DFT results

Task: estimate the r²SCAN result for layered perovskite Sr2MoO4 (space group I4/mmm).
Answer: width of the clear window above the lowest plasmon 0.18 eV, width of the hyperbolic range of photon energy 1.07 eV, chroma C* 30, lightness L* 57, redness a* -10 and yellowness b* 28

Q: What does GGA-PBEsol give for orthorhombic ThPaB₄C₂ (space group Pmm2)?
A: The formation energy is -0.5 eV per atom.